Q: What does WC give for neutral Ga on the As site (site 7 of 8) in GaAl<sub>3</sub>As<sub>4</sub> [P3m1] (64-atom cell, μ<sub>i</sub> = μ<sub>i</sub>(pure element)) (remark: doubtful: it includes the strain energy of another functional's geometry)?
A: The formation energy is 2.67 eV.

Q: What does MACE-MPA-0+D3(BJ) (machine-learned potential) give for neutral Li in an interstitial position in Cd<sub>2</sub>HgZn<sub>3</sub>S<sub>6</sub> [P3m1] (36-atom cell, μ<sub>i</sub> = μ<sub>i</sub>(pure element))?
A: The formation energy is -0.86 eV.

Q: What does optPBE-vdW give for neutral Mn on the Co site (site 4 of 5) in Mn<sub>2</sub>FeCo<sub>5</sub>B<sub>4</sub> [Cm] (36-atom cell, μ<sub>i</sub> = μ<sub>i</sub>(pure element)) (remark: doubtful: it includes the strain energy of another functional's geometry)?
A: The formation energy is -0.16 eV.

Q: What does SevenNet-0 (machine-learned potential) give for a neutral Cu vacancy (site 3 of 5) in AgCu9 [Pmmm] (40-atom cell, Cu-rich)?
A: The formation energy is 0.65 eV.

Q: What does mBEEF give for a neutral W vacancy in Nb2WS5Se [Cm] (36-atom cell, from the pure elements) (remark: doubtful: it includes the strain energy of another functional's geometry)?
A: The formation energy is 5.17 eV.

Q: What does MS2 give for neutral Mg on the Ag site in MgAg<sub>2</sub>GeTe<sub>4</sub> [I-42m] (32-atom cell, μ<sub>i</sub> = μ<sub>i</sub>(pure element)) (remark: doubtful: it includes the strain energy of another functional's geometry)?
A: The formation energy is -1.25 eV.

Q: What does HSE give for a neutral O vacancy defect in GaPOS<sub>3</sub> [P1] (36-atom cell, μ<sub>i</sub> = μ<sub>i</sub>(pure element))?
A: The formation energy is 3.72 eV.

Q: What does r2SCAN+SOC give for neutral H in an interstitial position in Y<sub>2</sub>GaSi<sub>2</sub> [P4/mbm] (30-atom cell, μ<sub>i</sub> = μ<sub>i</sub>(pure element)) (remark: doubtful: it includes the strain energy of another functional's geometry)?
A: The formation energy is 0.28 eV.

Q: What does PET-MAD-S 1.6+D3(BJ) (machine-learned potential) give for a neutral Se vacancy (site 2 of 2) in Cd2SSe [I212121] (32-atom cell, from the pure elements)?
A: The formation energy is 3.06 eV.

Q: What does r²SCAN give for a neutral Sc vacancy (next to 2 As, 3 Bi and 1 P) in Sc4PAsBi2 [P2/m] (32-atom cell, from the pure elements)?
A: The formation energy is 3.57 eV.

Task: estimate the MACE-MPA-0 (machine-learned potential) result for a neutral Ca vacancy defect in CaLa<sub>2</sub>Zn [Immm] (36-atom cell, μ<sub>i</sub> = μ<sub>i</sub>(pure element)).
Answer: formation energy 1.46 eV

Q: What does HSE give for a neutral Mg vacancy in MgRh4Al3 [P4/mmm] (32-atom cell, from the pure elements) (remark: doubtful: it includes the strain energy of another functional's geometry)?
A: The formation energy is 3.08 eV.

Task: estimate the GGA-PBEsol result for a neutral Au vacancy in Sc4AuAg2In [R-3m] (32-atom cell, from the pure elements).
Answer: formation energy 2.70 eV

Task: estimate the GGA-PBEsol result for neutral B on the As site (site 1 of 2) in B<sub>3</sub>N<sub>2</sub>As [P3m1] (48-atom cell, μ<sub>i</sub> = μ<sub>i</sub>(pure element)).
Answer: formation energy -3.22 eV

Task: estimate the GGA-PBEsol result for a neutral Mn vacancy in Cs2NaMnH6 [P-3m1] (60-atom cell, from the pure elements).
Answer: formation energy 2.01 eV

Task: estimate the r2SCAN+SOC result for neutral Zn on the Hg site (site 1 of 2) in HgZn<sub>3</sub>S<sub>4</sub> [R3m] (48-atom cell, μ<sub>i</sub> = μ<sub>i</sub>(pure element)) (remark: doubtful: it includes the strain energy of another functional's geometry).
Answer: formation energy -1.64 eV

Q: What does PET-OMat-S (machine-learned potential) give for neutral Sr on the Ca site (next to 4 Ba and 8 Ca) in Ba<sub>4</sub>Sr<sub>4</sub>Ca<sub>5</sub> [P-1] (26-atom cell, μ<sub>i</sub> = μ<sub>i</sub>(pure element))?
A: The formation energy is -0.03 eV.

Q: What does HSE give for a neutral P vacancy defect (next to 2 Nb and 4 Ta) in Ta<sub>3</sub>Nb<sub>3</sub>AsP<sub>5</sub> [Cm] (36-atom cell, μ<sub>i</sub> = μ<sub>i</sub>(pure element)) (remark: doubtful: it includes the strain energy of another functional's geometry)?
A: The formation energy is 4.89 eV.

Task: estimate the HSE result for a neutral Cd-on-Ge antisite in Ag2CdGeTe4 [I-4] (32-atom cell, from the pure elements) (remark: doubtful: it includes the strain energy of another functional's geometry).
Answer: formation energy 0.60 eV

Task: estimate the MACE-MPA-0 (machine-learned potential) result for a neutral Sc vacancy defect (next to 3 P and 3 S) in Sc<sub>8</sub>P<sub>3</sub>S<sub>4</sub> [C2/m] (30-atom cell, μ<sub>i</sub> = μ<sub>i</sub>(pure element)).
Answer: formation energy 2.91 eV

Task: estimate the GGA-PBEsol result for a neutral Ta-on-Ru antisite (next to 2 Ta and 6 Ti) in Ti5TaRu6 [Immm] (24-atom cell, from the pure elements).
Answer: formation energy 1.40 eV

Task: estimate the DFT-LDA result for a neutral Ti vacancy defect (next to 2 In and 10 Ti) in Ti<sub>5</sub>In [P-62m] (36-atom simulation cell, In-rich chemical potentials) (remark: doubtful: it includes the strain energy of another functional's geometry).
Answer: formation energy 2.02 eV

Task: estimate the PET-OMat-S (machine-learned potential) result for a neutral Ti vacancy defect (site 1 of 2) in HfZrTiN<sub>3</sub> [P2/m] (24-atom cell, μ<sub>i</sub> = μ<sub>i</sub>(pure element)).
Answer: formation energy 3.04 eV

Task: estimate the r²SCAN result for a neutral Hf vacancy defect in Ca<sub>3</sub>Hf<sub>2</sub>ZrAs<sub>6</sub> [C2/m] (36-atom cell, μ<sub>i</sub> = μ<sub>i</sub>(pure element)).
Answer: formation energy 6.08 eV

Task: estimate the HSE result for a neutral Ti vacancy (next to 3 C and 3 N) in Ti8C4N3O [R-3m] (32-atom cell, from the pure elements) (remark: doubtful: it includes the strain energy of another functional's geometry).
Answer: formation energy 6.17 eV

Q: What does r²SCAN give for neutral Sn on the Ta site in Ti<sub>3</sub>TaSn<sub>2</sub> [P-3m1] (54-atom cell, μ<sub>i</sub> = μ<sub>i</sub>(pure element))?
A: The formation energy is 1.28 eV.

Task: estimate the rVV10 result for a neutral W vacancy defect (5-fold site) in Ta<sub>2</sub>W<sub>2</sub>S<sub>7</sub>Te [P1] (24-atom cell, μ<sub>i</sub> = μ<sub>i</sub>(pure element)) (remark: doubtful: it relaxed to a cell whose proportions differ from the given one's by over 8%).
Answer: formation energy 2.96 eV

Task: estimate the r2SCAN+SOC result for neutral In on the Pt site (next to 6 In and 2 Pt) in Pt<sub>3</sub>In<sub>4</sub> [R-3m] (28-atom simulation cell, In-rich chemical potentials) (remark: doubtful: it includes the strain energy of another functional's geometry).
Answer: formation energy -0.47 eV

Task: estimate the GGA-PBEsol result for a neutral S vacancy defect (site 3 of 8) in Cd<sub>3</sub>Hg<sub>2</sub>Zn<sub>3</sub>S<sub>8</sub> [P3m1] (48-atom cell, μ<sub>i</sub> = μ<sub>i</sub>(pure element)).
Answer: formation energy 1.41 eV

Q: What does HSE give for neutral Nb on the Al site (site 6 of 6) in TaNb<sub>3</sub>Al<sub>12</sub> [P2/m] (32-atom cell, μ<sub>i</sub> = μ<sub>i</sub>(pure element)) (remark: doubtful: it includes the strain energy of another functional's geometry)?
A: The formation energy is 1.35 eV.

Task: estimate the SOGGA result for the neutral O self-interstitial in Sr<sub>4</sub>TiCoO<sub>8</sub> [Cmmm] (28-atom cell, μ<sub>i</sub> = μ<sub>i</sub>(pure element)) (remark: doubtful: it includes the strain energy of another functional's geometry).
Answer: formation energy 0.46 eV

Q: What does WC give for a neutral Te-site vacancy (site 2 of 4) in monoclinic Cd6SSeTe4 [Cm, No. 8] (24-atom cell, from the pure elements) (remark: doubtful: it includes the strain energy of another functional's geometry)?
A: The formation energy is 2.43 eV.